First-principles data

Within PET-MAD-S 1.6 (machine-learned potential), Na$_{2}$AlGaF$_{8}$ in Amm2 (remark: doubtful: the cell and its end members may not have kept one structure) is found to have a NaAlF$_{4}$–NaGaF$_{4}$ mixing energy (Cmcm endmembers as reference) of 3.814 meV atom⁻¹.